Simulation summary

With SCAN+rVV10, we obtain for Tl₂CaGeS₄ (#121) an E_form of -0.94 eV/atom.
With PBEsol+D3, we obtain for La₃Au₃BiSbPH₃ (#146) an E_form of -0.79 eV/atom.
Calculations on KAg₂AsCl₆ (#148) with r2SCAN yield an E_form of -1.00 eV/atom.
With SCAN+rVV10, we obtain for PtSiS₃ (#12) an E_form of -0.70 eV/atom.
With r2SCAN, we obtain for Al₂ScSn (#123) an E_form of -0.34 eV/atom.
With PBEsol, we obtain for Cs₂Li₂SeTe (#99) an E_form of -1.13 eV/atom.
Calculations on CaY₂O₄ (#227) with r²SCAN+D3(BJ) yield an E_form of -3.68 eV/atom.
Calculations on Y2BiTe (R-3m) with HSE06 yield an E_form of -1.36 eV/atom.